HSE06 on r2SCAN geometries gives an In atom (bonded to 6 O; 3.62 Å from the defect) at interstitial H (charge -1; as H on metal; nearest metals Zn at 1.7 Å, In at 1.8 Å, In at 2.8 Å, Ga at 3.3 Å and Zn at 3.5 Å) in amorphous InGaZnO4 (cooled at 3 K/ps) (remark: such values missed their lab check, which had only other elements; a learned potential made the glass; usually not the lowest form at this charge) a quadrupole coupling constant C_Q of ¹¹⁵In of -184 MHz.